Simulation summary

Ta2Pt2SiGe (Pmn21, #31) by optPBE-vdW → electronic density of states near the Fermi level (within about 0.4 eV) 0.532 states/eV per atom
Sc2ZrNiAu2Al3, film with its surfaces parallel to the (010) planes, ~12 Å thick ({10-10} of the parent hexagonal lattice) by r²SCAN → electron work function 3.83 eV
intermetallic Mo3Zn (Pm-3n, #223), Cd at the Zn position, 1/8 substitution by r²SCAN+SOC → electronic density of states near the Fermi level (within about 0.4 eV) 0.657 states/eV per atom
HfZr4NbN6 (hafnium zirconium niobium nitride) (P3m1, #156), H at the N position (site 6 of 6), 1/18 substitution by r²SCAN → substitution energy 1.92 eV
Sc8C2N2Se3S (C2/m) by r²SCAN → D_calc 4.515 g/cm³, avg. NN distance rNN 2.415 Å, cell parameter a 11.98 Å, lattice constant b 6.926 Å, c-axis lattice parameter 7.237 Å, interaxial angle β in the conventional cell 123.5 °
intermetallic Mg3Pt12Au (P4/mmm, #123) by PBEsol → electronic density of states near the Fermi level (within about 0.4 eV) 0.798 states/eV per atom
intermetallic BaRh2In (R-3m, #166) by PET-OMat-S (machine-learned potential) → c44 9.66 GPa, νH 0.332, speed of sound (longitudinal, polycrystalline) 3.534 km/s, aggregate shear-wave velocity VS 1.771 km/s, elastic Debye temperature θD 197.8 K
intermetallic Sr3Pt7Zn2 (C2/m, #12), Ga at the Zn position, 1/6 substitution by r²SCAN+rVV10 → substitution energy -0.43 eV
RuIr2Co2 (P-3m1), (10-10) surface, 6.9 Å film by PBEsol → net spin moment 0.69 μ_B/atom
(010) intermetallic Y2Ni2Sn surface (Immm, #71), 8.3 Å thin film by HSE06 → electronic density of states near the Fermi level (within about 0.2 eV) 0.602 states/eV per atom
(11-20) Al4N3P surface (P3m1, #156), 8.2 Å thin film by PBEsol → electron affinity 3.55 eV
(010) intermetallic IrCu surface (C2/m, #12), 8.0 Å thin film by r²SCAN+SOC (remark: doubtful: it includes the strain energy of another functional's geometry) → surface energy per unit area 2.20 J/m²
ordered AlAs0.6Sb0.4 (Cm, #8), Sn at the Sb position (site 1 of 2), 1/6 substitution by r²SCAN → cell parameter a 13.82 Å, lattice constant b 4.101 Å, c-axis lattice parameter 10.26 Å, average nearest-neighbor distance at the 4-coordinate dopant site 2.638 Å, volumetric strain based on volume per atom 0.047 %
SrPt2GaGe (strontium platinum gallium germanide) (P4/nmm, #129) by r²SCAN → electronic density of states near the Fermi level (within about 0.2 eV) 0.517 states/eV per atom
(100) intermetallic YAu2Al2 surface (I4/mmm, #139), 4.1 Å thin film by r²SCAN+D3(BJ) → surface energy per unit area 1.64 J/m²
MgZrSi2O7 (C2, #5) by HSE06 → computed maximum bandgap in the neighbourhood of the Fermi energy 6.322 eV, computed highest occupied to lowest unoccupied eigenvalue gap 6.322 eV
CoVO4 (Cmcm), (110) surface, 13.5 Å film by r²SCAN+rVV10 (remark: doubtful: the run may have ended in a false, metastable or unconverged electronic or spin state) → maximum local spin moment 3.014 Bohr magnetons
SrAu2SnS4 (strontium gold tin sulfide) (I222, #23) by PBEsol → enthalpy of formation -0.70 eV/atom
Sc4O5 (I4/m), neutral O vacancy (5-fold site), 36-atom cell by r²SCAN → electronic density of states near the Fermi level (within about 0.4 eV) 0.323 states/eV per atom
PtTe (P42/mmc), (101) surface, 3.4 Å film by HISS+SOC (remark: doubtful) → computed min. direct gap 0.584 eV
(100) Pb4AsI5 surface (C2/m, #12), 9.6 Å thin film by HISS+SOC → computed min. direct gap 0.980 eV
intermetallic Ti2Ta2Co (I4/mmm, #139), neutral Co-on-Ta antisite, supercell size: 25 atoms, reference: pure elements by WC (remark: doubtful: it includes the strain energy of another functional's geometry) → formation enthalpy -0.66 eV
AuAsO3 (C2/m) by SevenNet-l3i5 (machine-learned potential) → frequency of the lowest Γ-point optical mode (negative values denote imaginary frequencies) 76.40 cm⁻¹
(11-20) ordered MgS0.5Te0.5 surface (R3m, #160), 10.6 Å thin film by r²SCAN+D4+SOC → computed min. direct gap 2.682 eV